Computed values

crystal & space group & theory & remark & formation energy per atom [eV/atom] & measured \\
\hline
MgGa$_{2}$ & P6$_{3}$/mmc & DFT (r2SCAN) & - & -0.15 & MgGa2 (phase not stated): formation enthalpy -27.72 kJ/mol (derived from measured fusion and liquid mixing enthalpies, fusion and mixing calorimetry) \\
VCu$_{2}$ & I4/mmm & WC & doubtful: it includes the strain energy of another functional's geometry & 0.08 & - \\